crystal & symmetry & system & method & remark & result \\
\hline
amorphous InGaZnO4 quenched at 3 K/ps & - & O atom (bonded to 1 In and 2 Ga; 2.71 Å from the defect) at interstitial H (charge -1; as a hydroxyl; nearest metals Zn at 2.3 Å, Ga at 2.3 Å, In at 2.5 Å, Ga at 2.8 Å and In at 2.8 Å) & r2SCAN & not checked against measurements; a learned potential made the glass; it may ionize in a larger cell; metals trap two of the electrons, and in HSE06 such forms are almost never as stable as charge +1; without the cell's charged background, about 0.2 eV higher per unit of positive charge; with the core hole its sign may differ & initial-state contribution to the O 1s binding energy shift from the average over O atoms in the defect-free film -0.54 eV; ΔE_B(O 1s, initial state) with respect to the same site in the defect-free cell -0.09 eV \\
Ru(0001) (clean) & - & band of the N-H stretch of NH bonded to N and two Ru (one mode per cell) at the reacting site after the step N2H4 → NHNH2* + H* (N2H4 dissociates at a bond to H), slab model with a cell area of 1.0 nm² & r2SCAN+rVV10 & such values missed their lab check in r2SCAN+rVV10; the product may have lower forms & harmonic frequency ω 3402 cm^-1; Morse-corrected vibrational frequency 3226 cm^-1; harmonic frequency with H replaced by D 2489 cm^-1 \\
complexation equilibrium [Ca(H2O)8]²⁺ + NO3⁻ ⇌ [Ca(NO3)(H2O)6]⁺ + 2 H2O in water & - & ligand, in any protonation state: nitrate & ωB97M-V/SMD//B3LYP-D4 with 12 explicit outer waters & this method missed its lab check; the method's mean absolute error on like measurements is 1.8 log units & common logarithm of the equilibrium binding constant at 25 °C 3.6; standard-state reaction Gibbs free energy (25 °C) -20.3 kJ mol⁻¹ \\
HCl* on C-precovered Mo(110), 5.3 C nm⁻² & - & periodic surface cell of 1.12 square nanometres & rev-vdW-DF2 & an adsorbed state may be short-lived; the layer has a lower arrangement that the search missed & adsorbate net charge from Bader charge analysis 0.01 e; adsorption-induced work function shift Δφ -0.43 eV; highest harmonic vibrational frequency of the adsorbate 2674 cm^-1 \\
amorphous Al2O3 with 7.2 OH per nm² & - & reaction EtOH → OEt* + H* (by O-H scission; EtOH = ethanol), 1.11 nm² cell, gas at 10 Pa & transition-state theory on optB88-vdW//r2SCAN+rVV10 & r2SCAN+rVV10 missed its lab check on sticking probabilities; one patch of a glass that a learned potential made; the slab has a lower form; with estimated vibrations & log10 of the rate constant from the adsorbed state in s⁻¹ at 250 °C 8.5 \\
gaseous imidazole & - & - & ωB97X-D3(BJ) & - & Hirshfeld q_min(CH) 0.02 e; Hirshfeld charge of the most positive CH group 0.12 e; total Hirshfeld charge of the NH moiety 0.08 e; q_Hirshfeld of the N atom not bonded to H -0.24 e \\
BaAs3 & C2/m & r2SCAN structure, axes c < b < a & r2SCAN+SOC & without dispersion, so weakly bound layers or chains may lie too far apart; its Fermi surface is small, so slight doping could change this greatly; it has a gap, or nearly one, in some functional, so may be no metal & product of bulk resistivity and electron mean free path ρ_0λ (constant λ, conductivity averaged over directions) 403 ×10⁻¹⁶ Ω m² \\
hydroxylated α-cristobalite SiO2(101) with 4.9 single silanols per nm² & - & reaction O-HfCl3* + HCOOH → O-HfCl2(O2CH)* + HCl (co-reactant's ligand exchange; following O-H* + HfCl4 → O-HfCl3* + HCl; the grafted Hf is bonded to one O and one OH of the surface), 1.63 nm² simulation cell & RPBE//r2SCAN+rVV10 & r2SCAN+rVV10 missed its lab check on barriers; the saddle may be that of another motion & barrier height referenced to the adsorbed state 0.66 eV; transition state energy with respect to the isolated reactants 0.34 eV; E_b,rev referenced to the adsorbed products 0.07 eV; maximum uphill energy along the full pathway through desorption, from any state to any later one 0.66 eV \\